Simulation summary

Task: estimate the rev-vdW-DF2 result for CH3CHNCH3 adsorbed on Al/Ni-terminated NiAl(110).
Answer: change in zero-point energy upon adsorption 0.05 eV, net Bader charge of the adsorbate -0.11 e, ΔΦ (after minus before adsorption) at one adsorbate per 0.94 nm² -1.57 eV and highest harmonic vibrational frequency of the adsorbate 3043 1/cm

Q: What does rev-vdW-DF2 give for c-C(CHCH₃)CHCHCHCH on CoAl(110) with mixed Al/Co termination?
A: The change in zero-point energy upon adsorption is 0 eV, the net Bader charge of the adsorbate is -0.87 e, the ΔΦ (after minus before adsorption) at one adsorbate per 0.91 nm² is -1.02 eV and the highest harmonic vibrational frequency of the adsorbate is 3078 1/cm.

Task: estimate the rev-vdW-DF2 result for Si2Cl6 adsorbed on Si-terminated CoSi2(111).
Answer: change in zero-point energy upon adsorption 0.02 eV, net Bader charge of the adsorbate -0.06 e, ΔΦ (after minus before adsorption) at one adsorbate per 1.12 nm² -0.12 eV and highest harmonic vibrational frequency of the adsorbate 585 1/cm

Task: estimate the rev-vdW-DF2 result for SiCl₂I₂ adsorbate on the silicon-terminated (112) face of tetragonal-phase WSi₂ (remark: an adsorbate has partly split).
Answer: change in zero-point energy upon adsorption -0.03 eV, net Bader charge of the adsorbate -0.93 e, ΔΦ (after minus before adsorption) at one adsorbate per 1.24 nm² 0.25 eV and highest harmonic vibrational frequency of the adsorbate 448 1/cm

Task: estimate the rev-vdW-DF2 result for the Al(CH₃)ClF adsorbate on the Al/Rh-terminated RhAl(110) facet (remark: some starts fell apart, so it may be short-lived).
Answer: change in zero-point energy upon adsorption 0.01 eV, net Bader charge of the adsorbate -0.14 e, ΔΦ (after minus before adsorption) at one adsorbate per 1.01 nm² 0.11 eV and highest harmonic vibrational frequency of the adsorbate 3015 1/cm

Q: What does rev-vdW-DF2 give for C2H6 adsorbed on Ru/Si-terminated CsCl-type RuSi(110)?
A: The change in zero-point energy upon adsorption is 0 eV, the net Bader charge of the adsorbate is -0.03 e, the ΔΦ (after minus before adsorption) at one adsorbate per 0.97 nm² is -0.27 eV and the highest harmonic vibrational frequency of the adsorbate is 3010 1/cm.

Task: estimate the rev-vdW-DF2 result for Ru(CH2CHCHCH2)(PhEt) adsorbed on Ru(10-15) (PhEt: ethylbenzene).
Answer: change in zero-point energy upon adsorption -0.17 eV, net Bader charge of the adsorbate -0.54 e, ΔΦ (after minus before adsorption) at one adsorbate per 1.69 nm² -0.80 eV and highest harmonic vibrational frequency of the adsorbate 3092 1/cm

Task: estimate the rev-vdW-DF2 result for MoCp(CO)2(NO) adsorbed on Mo(111).
Answer: change in zero-point energy upon adsorption -0.14 eV, net Bader charge of the adsorbate -2.83 e, ΔΦ (after minus before adsorption) at one adsorbate per 1.55 nm² 0.02 eV and highest harmonic vibrational frequency of the adsorbate 3175 1/cm

Q: What does rev-vdW-DF2 give for HN(CH₃)₂ adsorbed on the Si-terminated NbSi₂(101̄2) surface?
A: The change in zero-point energy upon adsorption is 0.08 eV, the net Bader charge of the adsorbate is 0.02 e, the ΔΦ (after minus before adsorption) at one adsorbate per 1.53 nm² is -0.90 eV and the highest harmonic vibrational frequency of the adsorbate is 3299 1/cm.

Task: estimate the rev-vdW-DF2 result for CH₃OH on Rh(111).
Answer: change in zero-point energy upon adsorption 0.05 eV, net Bader charge of the adsorbate 0.06 e, ΔΦ (after minus before adsorption) at one adsorbate per 1.01 nm² -0.79 eV and highest harmonic vibrational frequency of the adsorbate 3541 1/cm

Task: estimate the rev-vdW-DF2 result for a TiBr₄ adsorbate on γ-phase TiAl(110) with Al termination.
Answer: change in zero-point energy upon adsorption 0.01 eV, net Bader charge of the adsorbate -1.62 e, ΔΦ (after minus before adsorption) at one adsorbate per 1.37 nm² 0.40 eV and highest harmonic vibrational frequency of the adsorbate 239 1/cm

Q: What does rev-vdW-DF2 give for HfI3 adsorbed on Si-terminated HfSi(210) (axes b < c < a)?
A: The change in zero-point energy upon adsorption is 0.02 eV, the net Bader charge of the adsorbate is -0.16 e, the ΔΦ (after minus before adsorption) at one adsorbate per 1.07 nm² is -0.13 eV and the highest harmonic vibrational frequency of the adsorbate is 167 1/cm.

Task: estimate the rev-vdW-DF2 result for CH₃CH₂CH₃ adsorbate on the silicon-terminated (112) face of tetragonal-phase MoSi₂.
Answer: change in zero-point energy upon adsorption 0.01 eV, net Bader charge of the adsorbate -0.04 e, ΔΦ (after minus before adsorption) at one adsorbate per 1.24 nm² -0.06 eV and highest harmonic vibrational frequency of the adsorbate 2996 1/cm

Q: What does rev-vdW-DF2 give for CH₃CH₂CH₃ on Cu(111)?
A: The change in zero-point energy upon adsorption is -0.01 eV, the net Bader charge of the adsorbate is -0.04 e, the ΔΦ (after minus before adsorption) at one adsorbate per 0.9 nm² is -0.29 eV and the highest harmonic vibrational frequency of the adsorbate is 2996 1/cm.

Task: estimate the rev-vdW-DF2 result for the CH₃NCH₂ adsorbate on the Al/Sc-terminated Al₃Sc(111) facet.
Answer: change in zero-point energy upon adsorption 0.02 eV, net Bader charge of the adsorbate -1.47 e, ΔΦ (after minus before adsorption) at one adsorbate per 1.16 nm² -0.40 eV and highest harmonic vibrational frequency of the adsorbate 2969 1/cm

Q: What does rev-vdW-DF2 give for CO on Co(0001)?
A: The change in zero-point energy upon adsorption is 0.04 eV, the net Bader charge of the adsorbate is -0.48 e, the ΔΦ (after minus before adsorption) at one adsorbate per 0.85 nm² is 0.36 eV and the highest harmonic vibrational frequency of the adsorbate is 1730 1/cm.

Task: estimate the rev-vdW-DF2 result for C₂H₆ adsorbed on the silicon-terminated (021) face of the C49 polymorph of TiSi₂ (a axis shortest, b axis longest).
Answer: change in zero-point energy upon adsorption 0.01 eV, net Bader charge of the adsorbate -0.03 e, ΔΦ (after minus before adsorption) at one adsorbate per 1.36 nm² -0.06 eV and highest harmonic vibrational frequency of the adsorbate 3008 1/cm

Q: What does rev-vdW-DF2 give for Al(CH₃)₂F on W(110) (remark: a bond is so stretched that an adsorbate may be little more than its pieces; some starts fell apart, so it may be short-lived)?
A: The change in zero-point energy upon adsorption is -0.02 eV, the net Bader charge of the adsorbate is -0.35 e, the ΔΦ (after minus before adsorption) at one adsorbate per 1.14 nm² is -0.06 eV and the highest harmonic vibrational frequency of the adsorbate is 2974 1/cm.

Task: estimate the rev-vdW-DF2 result for CH₃CCH on Ir(111).
Answer: change in zero-point energy upon adsorption 0.07 eV, net Bader charge of the adsorbate -0.23 e, ΔΦ (after minus before adsorption) at one adsorbate per 1.03 nm² -0.67 eV and highest harmonic vibrational frequency of the adsorbate 3015 1/cm

Task: estimate the rev-vdW-DF2 result for the NH₃ adsorbate on the Al/Ir-terminated IrAl(110) facet.
Answer: change in zero-point energy upon adsorption 0.12 eV, net Bader charge of the adsorbate 0.17 e, ΔΦ (after minus before adsorption) at one adsorbate per 1.02 nm² -0.93 eV and highest harmonic vibrational frequency of the adsorbate 3442 1/cm

Q: What does rev-vdW-DF2 give for CH3C(O)CHCCH2 adsorbed on Si-terminated PtSi(011) (axes b < a < c)?
A: The change in zero-point energy upon adsorption is 0.1 eV, the net Bader charge of the adsorbate is -1.69 e, the ΔΦ (after minus before adsorption) at one adsorbate per 1.58 nm² is -0.71 eV and the highest harmonic vibrational frequency of the adsorbate is 3079 1/cm.

Q: What does rev-vdW-DF2 give for AlH3(N(CH3)3) adsorbed on Ni(111)?
A: The change in zero-point energy upon adsorption is 0.01 eV, the net Bader charge of the adsorbate is 0.77 e, the ΔΦ (after minus before adsorption) at one adsorbate per 0.85 nm² is -2.82 eV and the highest harmonic vibrational frequency of the adsorbate is 3042 1/cm.

Q: What does rev-vdW-DF2 give for chlorine adatom on the silicon-terminated Mo₅Si₃(110) surface?
A: The change in zero-point energy upon adsorption is 0.03 eV, the net Bader charge of the adsorbate is -0.55 e, the ΔΦ (after minus before adsorption) at one adsorbate per 1.01 nm² is 0.06 eV and the highest harmonic vibrational frequency of the adsorbate is 268 1/cm.

Q: What does rev-vdW-DF2 give for HCHO adsorbed on the Si-terminated NiSi₂(111) surface?
A: The change in zero-point energy upon adsorption is 0.09 eV, the net Bader charge of the adsorbate is -1.34 e, the ΔΦ (after minus before adsorption) at one adsorbate per 1.15 nm² is -0.03 eV and the highest harmonic vibrational frequency of the adsorbate is 2976 1/cm.